Calculated properties

DD-RSH-CAM run on tellurantimony (antimony(III) telluride), substitutional Fe impurity at the Sb site (FeSb) (remark: a further charge may be stable; this method missed its lab check) finished: highest thermodynamically stable charge state = 0.00 e, lowest stable charge state = -1 e
DFT (r2SCAN) run on amorphous In-Ga-Zn-O (In:Ga:Zn = 4:2:3), 18 O atoms (those within 4 Å of the defect) at an O vacancy holding one H (charge -1; as H on metal; the missing O was bonded to 1 In, 1 Ga and 1 Zn; nearest metals Zn at 1.8 Å, In at 1.8 Å, In at 2.8 Å, In at 2.9 Å and Ga at 3.1 Å) (remark: not checked against measurements; a learned potential made the glass; metals trap two of the electrons, and in HSE06 such forms are almost never as stable as charge +1; without the cell's charged background, about 0.2 eV higher per unit of positive charge) finished: mean O 1s binding energy shift in the initial-state approximation, relative to the same atoms without the defect = -0.15 eV
hybrid DFT (HSE06) run on tetragonal HfO₂ in P42/nmc with Y at 12.5% and Si at 6.25% of the cation sites and O vacancies at 3.12% of the O sites for charge neutrality, zero external stress, random alloy modelled by one Hf₂₆Y₄Si₂O₆₂ SQS (remark: not checked against measurements; the tetragonal cell is distorted, and is tetragonal only on average; the cell is held, and may deform if free) finished: mean optical dielectric constant = 4.23
CCSD(T)//ωB97X-D3(BJ) run on vapor-phase ligand metathesis of BCl₃ with BH₃ giving BHCl₂ and BH₂Cl (remark: not checked against measurements) finished: enthalpy change at 298 K from the separated reactants to the singlet activated complex of step 1 of 2 = -2.8 kJ mol⁻¹
HISS run on Si (silicon), Au–H defect pair (Au_Si–Hᵢ), total magnetic moment 1 μB for q = -1 and 0 μB for q = -2 (remark: this method missed its lab check) finished: transition level ε(−/2−) measured from the VBM = 1.21 eV, transition level ε(−/2−) measured down from the CBM = 0.21 eV
ωB97M-V//PBE0-D3(BJ) run on gas-phase reaction SnCl3(NHtBu) → SnCl3(NH2) + Me2C=CH2 (remark: not checked against measurements) finished: single-step barrier height in enthalpy at 298 K = 271.0 kJ mol⁻¹, Δ‡G (one step, 298 K, 1 bar) = 266 kJ mol⁻¹, Δ‡G (one step, 500 K, 1 bar) = 263 kJ mol⁻¹, Δ‡G (one step, 700 K, 1 bar) = 261 kJ mol⁻¹
r²SCAN+SOC + Boltzmann transport with a constant mean free path run on In₉La₁₁Ni₄ (Cmmm), r2SCAN-relaxed structure, c < a < b (remark: not checked against measurements) finished: three-axis-averaged transverse orbital Δρ/ρ(0) at Bℓ = 100 T nm (ℓ the mean free path) = 4.5 %, three-axis-averaged transverse orbital Δρ/ρ(0) at Bℓ = 1000 T nm (ℓ the mean free path) = 110 %, longitudinal orbital MR (three-axis average, field × mean free path = 100 T nm) = 1.8 %, longitudinal orbital MR (three-axis average, field × mean free path = 1000 T nm) = 21 %
r²SCAN+rVV10 run on rutile TiO2 with 2 Ga for Ti and 1 O vacancy in 8 formula units, lowest arrangement found, (001) film at -2% biaxial strain, space group Cm, the ideal rutile cell's axes a ≤ b (remark: not checked against measurements) finished: lattice constant a = 4.490 angstrom, lattice constant b = 4.490 angstrom, length of lattice vector c = 3.018 angstrom, V_cell/Z = 30.40 Å3, max(abs(α − 90°), abs(β − 90°), abs(γ − 90°)) = 1.8 °
ωB97M-V/SMD//B3LYP-D4 run on second intermediate species formed when an aqueous HF₂⁻ ion breaks the germanium–silicon bond of the SiGe model compound GeH(SiH₃)F-SiH₃, 3 further explicit waters, etchant at 1 mol/L, associative path; at this point: with the bond broken and a new group on the center finished: WBI of the Ge–Si bond to the leaving group = 0.03, IAO charge on the central Ge atom = 1.10 e, IAO-derived partial atomic charge on the Si being displaced = -0.27 e
HISS run on N DB (two Si backbonds) + F near the Si₄O₅N₂/Si(001) interface, z = 3.7 Å into amorphous Si₄O₅N₂, with z = 0 at interface 2 (remark: one site in one model; the site was built around H, so may be tight; a lower structure may be missing; not checked against measurements) finished: energy of passivation with F₂ molecules as the source or sink of atoms (EF midway between the Si VBM and CBM, negative if exothermic) = -1.64 eV, E(products) − E(reactants) for passivation by HF yielding 1/2 H₂, with εF at silicon midgap = 1.40 eV
HSE06-D3(BJ)//r²SCAN+rVV10 run on bare α-Al2O3(0001), etch step *Al + *OH + HF(g) → *Al-F + H2O(g) (HF turning OH into H2O; once the site has reacted with 1 HF), 1.37 nm² cell (remark: not checked against measurements; a better way to the gas may need less; a surface atom is also pulled from its site) finished: energy of the desorbed gaseous product relative to its adsorbed state = 1.27 eV
DFT-LDA run on BaTiO₃ (perovskite), (111) layer biaxially strained by 0%, R3m space group, pseudocubic axes a, b, c sorted from shortest to longest (remark: the same calculation in PBEsol on the r2SCAN+rVV10 structure missed its lab check; functionals give different space groups) finished: electronic contribution to the permittivity along a = 6.31, b-axis optical permittivity = 6.26, c-axis electronic dielectric constant = 6.29
r²SCAN+rVV10//rev-vdW-DF2 run on C₂H₅/IrAl(110), Al/Ir-terminated surface, 1.02 nm² of surface per periodic cell (remark: not checked against measurements) finished: mean formation energy per adsorbate at 6.8 per nm², against CH₄(g) and H₂(g) = 1.30 eV, mean formation energy per adsorbate at 7.8 per nm², against CH₄(g) and H₂(g) = 1.49 eV, mean formation energy per adsorbate at 8.8 per nm², against CH₄(g) and H₂(g) = 1.78 eV
hybrid DFT (HSE06) run on ferroelectric orthorhombic hafnia, B interstitial (Bᵢ), chemical potentials referenced to the elemental phases (remark: a lower state may be missing; not checked against measurements) finished: E_form (EF at midgap) = 0.93 eV, ground-state defect charge for EF − EV = Eg/2 = 3 e, defect formation energy at the valence band maximum (q = +3) = -8.18 eV, defect formation energy at the valence band maximum (q = +1) = 0.27 eV, defect formation energy at the valence band maximum (q = -1) = 8.91 eV
r²SCAN ΔSCF on r²SCAN+rVV10 geometries run on gaseous methoxo(methyl)bis(methylcyclopentadienyl)zirconium (Zr(MeCp)2Me(OMe)), Zr atom (bonded to O and 11 C), free molecule (remark: its lab check passed, but lacked some of these elements; its calibration, in a metal, may not carry over; less sure for a transition metal in a compound) finished: Zr 3d5/2 core-electron binding energy (CEBE) relative to vacuum after calibration to a single measured line = 185.80 eV
HSE06 (partly with r²SCAN force constants) + T-matrix and Boltzmann transport run on AlN (aluminum nitride), substitutional Sc impurity at the Al site (ScAl), charge q = 0, n_def = 1×10²⁰ cm⁻³ (remark: the same calculation in r2SCAN missed its lab check) finished: lattice thermal conductivity perpendicular to the c axis at room temperature = 205 W m-1 K-1, lattice contribution to the thermal conductivity in the c direction at room temperature = 191 W m-1 K-1